Computed values

| Formula | Space group | Method | Result |
|---|---|---|---|
| cubic LaScZnGa | F4̄3m | r²SCAN | Bader volume averaged over La sites 23.3 Å³; Bader volume averaged over Sc sites 14.0 Å³; Bader volume averaged over Zn sites 24.8 Å³; Bader volume averaged over Ga sites 29.0 Å³ |
| EuYAl6(BO3)8 | C2 | r²SCAN | Bader volume averaged over Eu sites 14.6 Å³; Bader volume averaged over Y sites 12.3 Å³; Bader volume averaged over Al sites 3.2 Å³; Bader volume averaged over B sites 1.4 Å³; Bader volume averaged over O sites 12.7 Å³ |
| CaNiGa3 | I4mm | r²SCAN | Bader volume averaged over Ca sites 13.8 Å³; Bader volume averaged over Ni sites 17.4 Å³; Bader volume averaged over Ga sites 19.4 Å³ |
| Sr2Ga2Al3 | C2/m | r²SCAN | Bader volume averaged over Sr sites 21.2 Å³; Bader volume averaged over Ga sites 33.3 Å³; Bader volume averaged over Al sites 22.6 Å³ |